Calculated properties

Rh5InAl4 intermetallic (P4/mmm, no. 123), Tl_Al defect (site 1 of 2), 1 of 16 replaced
functional: OFR2
remark: doubtful: it includes the strain energy of another functional's geometry
ΔE_sub: 3.43 eV

hafnium titanium telluride HfTi2Te6, vanadium incorporated on the titanium sublattice in a sheet, 1 of 8 replaced
functional: MACE-MPA-0 (machine-learned potential)
ΔE_sub: 1.15 eV

4Hb-TaS2 (P63/mmc), Li substituting for Ta (site 2 of 2), 1 in 12
functional: BEEF-vdW
remark: doubtful: it includes the strain energy of another functional's geometry
ΔE_sub: 2.43 eV

Ti3Ru2Cu (P4/mmm), Au substituting for Cu, 1 in 4
functional: r2SCAN+rVV10
ΔE_sub: -0.53 eV

beryllium mercury zinc telluride Be2HgZnTe4 (P3m1, no. 156), Sb_Te defect (next to 1 Be and 3 Zn), 1 of 16 replaced
functional: DFT (PBEsol)
ΔE_sub: 1.10 eV

HfSe6Te2Zr3 (P3m1, no. 156), Bi_Se defect (site 2 of 6), 1 of 18 replaced
functional: SCAN+rVV10
remark: doubtful: it includes the strain energy of another functional's geometry
ΔE_sub: 2.84 eV

niobium platinum boride NbPtB (Cmcm, no. 63), C_B defect, 1 of 10 replaced
functional: HSE06 hybrid DFT
ΔE_sub: 1.85 eV

thorium iron germanide ThFe2Ge2 (I4/mmm, no. 139), Si_Ge defect, 1 of 10 replaced
functional: HSE06 hybrid DFT
ΔE_sub: -0.60 eV

hafnium tantalum carbide HfTa4C5 (I4/m, no. 87), S_C defect (next to 2 Hf and 4 Ta), 1 of 15 replaced
functional: r2SCAN+D3(BJ)+SOC
ΔE_sub: 1.21 eV

gallium selenide GaSe (P-6m2, no. 187), Pt_Se defect (site 2 of 2), 1 of 16 replaced
functional: HSE06 hybrid DFT
remark: doubtful: it includes the strain energy of another functional's geometry
ΔE_sub: 1.76 eV

tin oxide SnO2, In_Sn defect in a sheet, 1 of 12 replaced
functional: DFT-LDA
remark: doubtful: it includes the strain energy of another functional's geometry
ΔE_sub: 2.64 eV

A15 Nb3Sn (Pm-3n), Ge substituting for Nb, 1 in 24
functional: DFT (PBEsol)
ΔE_sub: -0.02 eV